Relaxed structures from a DFT study of these cases:
- a layer of atomic F on the Si-terminated IrSi(011) surface; axes b < a < c, 5.1 F atoms/nm²
- subsurface interstitial F under the Si-terminated IrSi(011) surface; axes b < a < c
- inward diffusion of F at the Si-terminated IrSi(011) surface; axes b < a < c
- outward diffusion of F at the Si-terminated IrSi(011) surface; axes b < a < c
- the transition state for diffusion of F into the Si-terminated IrSi(011) surface; axes b < a < c

They can include metastable forms, forms that only their symmetry keeps from distorting, and reference structures, such as a clean host or a free molecule. Many lattices were held, and may come from another functional. Learned potentials proposed many of the starting structures, and made any amorphous part.

A slab (4 F, 32 Ir and 32 Si atoms), relaxed in rev-vdW-DF2 with the first 20 atoms held:
68
Lattice="9.0045 0 0 -2.1388 8.7468 0 0 0 24.1" pbc="T T F"
Si 1.628 0.965 5.5
Si 7.384 2.563 5.5
Si 5.061 5.339 5.5
Si 1.812 6.936 5.5
Ir 3.87 0.513 6.288
Ir 8.356 0.492 6.288
Ir 2.784 4.865 6.288
Ir 7.303 4.887 6.288
Ir 0.675 2.987 6.55
Ir 5.194 3.008 6.55
Ir -0.377 7.381 6.55
Ir 4.108 7.36 6.55
Si 6.166 0.937 7.338
Si 2.918 2.535 7.338
Si 0.594 5.311 7.338
Si 6.351 6.908 7.338
Si 2.835 0.018 8.418
Si 8.591 1.615 8.418
Si 6.268 4.391 8.418
Si 3.02 5.989 8.418
Ir -0.486 3.951 9.105
Ir 3.996 3.933 9.235
Ir -1.564 8.324 9.229
Ir 2.936 8.289 9.239
Ir 6.368 2.025 9.436
Ir 1.888 2.051 9.473
Ir 0.85 6.416 9.476
Ir 5.354 6.425 9.468
Si 7.423 0.014 10.42
Si 4.107 1.517 10.363
Si 1.779 4.305 10.374
Si -1.398 6.081 10.401
Si 7.221 3.625 10.98
Si 1.184 0.427 11.39
Si 4.403 4.907 11.358
Si 2.203 7.601 11.415
F 8.205 2.749 12.005
Ir 5.315 2.874 12.228
Ir -0.058 7.136 12.318
Ir 4.412 7.121 12.281
Ir 1.324 2.587 12.493
Ir 2.291 5.249 12.495
Ir 3.516 0.81 12.563
Ir 6.831 5.254 12.602
Ir 8.07 0.617 12.679
Si 5.727 0.452 13.368
Si 3.331 3.211 13.443
Si 0.132 4.926 13.424
Si 6.798 7.445 13.5
Si 5.885 3.704 14.499
Si 3.602 6.524 14.541
Si 0.371 8.135 14.533
Si 0.205 2.086 14.652
Ir 6.883 1.6 15.192
Ir 2.495 1.717 15.231
Ir -0.829 4.12 15.343
Ir 1.322 5.989 15.267
Ir 5.883 6.043 15.271
Ir 2.604 8.566 15.387
Ir 3.712 4.247 15.456
Ir -1.851 8.572 15.513
Si -0.87 6.471 16.08
Si 4.841 8.09 16.248
Si 4.693 2.126 16.263
Si 1.449 3.721 16.265
F 4.9 2.254 17.867
F 1.315 3.592 17.877
F 4.752 7.928 17.862

A slab (4 F, 32 Ir and 32 Si atoms), relaxed in rev-vdW-DF2 with the first 20 atoms held:
68
Lattice="9.0045 0 0 -2.1388 8.7468 0 0 0 24.1" pbc="T T F"
Si 1.628 0.965 5.5
Si 7.384 2.563 5.5
Si 5.061 5.339 5.5
Si 1.812 6.936 5.5
Ir 3.87 0.513 6.288
Ir 8.356 0.492 6.288
Ir 2.784 4.865 6.288
Ir 7.303 4.887 6.288
Ir 0.675 2.987 6.55
Ir 5.194 3.008 6.55
Ir -0.377 7.381 6.55
Ir 4.108 7.36 6.55
Si 6.166 0.937 7.338
Si 2.918 2.535 7.338
Si 0.594 5.311 7.338
Si 6.351 6.908 7.338
Si 2.835 0.018 8.418
Si 8.591 1.615 8.418
Si 6.268 4.391 8.418
Si 3.02 5.989 8.418
Ir -0.513 3.963 9.126
Ir -1.556 8.308 9.233
Ir 6.39 2.003 9.294
Ir 4.024 3.899 9.262
Ir 2.91 8.292 9.265
Ir 1.843 2.074 9.448
Ir 0.85 6.402 9.481
Ir 5.311 6.424 9.455
Si 4.083 1.568 10.318
Si 1.867 4.354 10.343
Si -1.46 6.042 10.342
Si 5.273 8.728 10.388
Si 1.061 0.577 11.383
F 6.945 2.525 11.415
Si -0.863 3.747 11.391
Si 4.43 4.934 11.42
Si 2.109 7.712 11.419
Ir 4.321 7.207 12.315
Ir -0.158 7.271 12.263
Ir 0.992 2.799 12.415
Ir 3.389 0.969 12.514
Ir 6.792 5.332 12.525
Ir 2.184 5.381 12.46
Ir 7.99 0.769 12.651
Ir 5.193 3.062 12.679
Si 5.604 0.556 13.333
Si 6.686 7.552 13.408
Si 3.12 3.419 13.514
Si 0.017 5.013 13.466
Si 3.408 6.648 14.55
Si 0.181 8.293 14.461
Si -0.048 2.302 14.552
Si 5.693 3.947 14.785
Ir 6.666 1.778 15.14
Ir 2.27 1.89 15.184
Ir 5.702 6.274 15.246
Ir 1.139 6.16 15.289
Ir 2.408 8.712 15.336
Ir 0.096 0.029 15.409
Ir -0.995 4.321 15.433
Ir 3.471 4.424 15.587
Si -1.062 6.702 16.076
Si 4.659 8.294 16.22
Si 4.451 2.236 16.283
Si 1.226 3.855 16.319
F 4.587 8.179 17.836
F 4.627 2.255 17.895
F 1.103 3.674 17.927

A slab (4 F, 32 Ir and 32 Si atoms), relaxed in rev-vdW-DF2 with the first 20 atoms held:
68
Lattice="9.0045 0 0 -2.1388 8.7468 0 0 0 24.1" pbc="T T F"
Si 1.628 0.965 5.5
Si 7.384 2.563 5.5
Si 5.061 5.339 5.5
Si 1.812 6.936 5.5
Ir 3.87 0.513 6.288
Ir 8.356 0.492 6.288
Ir 2.784 4.865 6.288
Ir 7.303 4.887 6.288
Ir 0.675 2.987 6.55
Ir 5.194 3.008 6.55
Ir -0.377 7.381 6.55
Ir 4.108 7.36 6.55
Si 6.166 0.937 7.338
Si 2.918 2.535 7.338
Si 0.594 5.311 7.338
Si 6.351 6.908 7.338
Si 2.835 0.018 8.418
Si 8.591 1.615 8.418
Si 6.268 4.391 8.418
Si 3.02 5.989 8.418
Ir -0.498 3.964 9.116
Ir 3.99 3.882 9.224
Ir -1.567 8.254 9.228
Ir 2.921 8.316 9.331
Ir 1.818 2.068 9.369
Ir 6.432 2.057 9.465
Ir 0.851 6.411 9.504
Ir 5.295 6.405 9.457
Si 1.756 4.3 10.295
Si -1.45 5.933 10.292
Si 5.261 8.716 10.314
Si 4.102 1.586 10.376
Si 1.39 0.675 11.218
Si 7.745 3.302 11.249
Si 4.172 4.996 11.334
Si 1.972 7.707 11.452
Ir 5.095 3.085 12.153
Ir 4.272 7.204 12.244
Ir -0.403 7.32 12.269
Ir 8.459 0.356 12.428
Ir 0.82 2.746 12.378
Ir 6.721 5.186 12.378
Ir 1.982 5.423 12.389
Ir 3.354 0.92 12.618
F 6.571 1.45 12.589
Si 3.03 3.342 13.289
Si -0.159 4.837 13.325
Si 5.537 0.343 13.524
Si 6.336 7.146 13.607
Si -0.156 2.038 14.531
Si 5.621 3.61 14.523
Si 3.37 6.479 14.489
Si 0.096 8.132 14.492
Ir 2.183 1.736 15.097
Ir 1.041 5.937 15.175
Ir 7.894 4.087 15.323
Ir 6.581 1.531 15.416
Ir 3.419 4.201 15.397
Ir 5.586 5.941 15.441
Ir 2.295 8.463 15.445
Ir 6.866 8.531 15.428
Si -1.113 6.446 16.047
Si 1.143 3.676 16.192
Si 4.337 2.059 16.252
Si 4.576 8.016 16.339
F 1.049 3.554 17.807
F 4.407 2.239 17.864
F 4.497 7.854 17.954

A slab (4 F, 32 Ir and 32 Si atoms), relaxed in rev-vdW-DF2 with the first 20 atoms held:
68
Lattice="9.0045 0 0 -2.1388 8.7468 0 0 0 24.1" pbc="T T F"
Si 1.628 0.965 5.5
Si 7.384 2.563 5.5
Si 5.061 5.339 5.5
Si 1.812 6.936 5.5
Ir 3.87 0.513 6.288
Ir 8.356 0.492 6.288
Ir 2.784 4.865 6.288
Ir 7.303 4.887 6.288
Ir 0.675 2.987 6.55
Ir 5.194 3.008 6.55
Ir -0.377 7.381 6.55
Ir 4.108 7.36 6.55
Si 6.166 0.937 7.338
Si 2.918 2.535 7.338
Si 0.594 5.311 7.338
Si 6.351 6.908 7.338
Si 2.835 0.018 8.418
Si 8.591 1.615 8.418
Si 6.268 4.391 8.418
Si 3.02 5.989 8.418
Ir -0.478 3.944 9.227
Ir 3.996 3.895 9.242
Ir -1.575 8.271 9.168
Ir 2.948 8.313 9.201
Ir 0.829 6.442 9.442
Ir 1.886 2.021 9.5
Ir 6.443 2.062 9.468
Ir 5.303 6.413 9.476
Si 4.186 1.592 10.232
Si 1.779 4.357 10.337
Si -1.435 5.96 10.296
Si 5.233 8.702 10.265
Si 0.88 0.562 11.309
Si 4.219 5.143 11.327
Si 1.969 7.722 11.297
Si 7.556 3.391 11.359
Ir 5.104 3.151 11.983
Ir -0.266 7.285 12.213
Ir 7.877 0.914 12.327
Ir 3.089 1.094 12.263
Ir 0.745 2.951 12.315
Ir 4.168 7.342 12.332
Ir 6.644 5.401 12.418
Ir 2.086 5.449 12.452
Si 3.053 3.377 13.212
F 6.015 1.538 13.332
Si 6.551 7.675 13.259
Si 4.951 0.233 13.372
Si -0.18 4.967 13.353
Si 0.096 8.365 14.402
Si -0.153 2.349 14.52
Si 5.69 3.935 14.459
Si 3.318 6.729 14.591
Ir 2.215 1.949 14.993
Ir 5.633 6.299 15.053
Ir 1.013 6.211 15.157
Ir -0.019 0.076 15.293
Ir 3.45 4.418 15.256
Ir 7.923 4.359 15.474
Ir 4.45 0.009 15.553
Ir 6.647 2.016 15.74
Si -1.161 6.743 15.989
Si 1.228 3.941 16.174
Si 4.629 8.359 16.248
Si 4.335 2.397 16.3
F 1.222 3.761 17.784
F 4.644 7.907 17.812
F 4.138 2.502 17.91
